{"formula": "monoclinic Be2Zn4S2TeSe3", "sg": "C2, monoclinic", "xc": "MN12-SX", "theoretical energy band gap [eV]": 2.73}
{"formula": "hexagonal AuZn", "sg": "P-6m2, hexagonal", "xc": "mBEEF", "remark": "doubtful", "average Fermi velocity [10⁵ m/s]": 8.977}
{"formula": "orthorhombic La3LuS4F4", "sg": "Imm2, orthorhombic", "xc": "r2SCAN-L", "mh* (harmonic average over directions) [m_0]": 0.587, "enthalpy of mixing ΔH_mix from the P63/mmc end members LaSF and LuSF [meV/atom]": 19.99}
{"formula": "monoclinic HfTiGe2O8", "sg": "Cm, monoclinic", "xc": "HSE03", "theoretical minimum vertical band gap [eV]": 4.353}